Q: What does HISS give for Pd5Al (space group C2/m)?
A: The lowest optical phonon at the zone centre (negative if imaginary) is 66.94 cm⁻¹.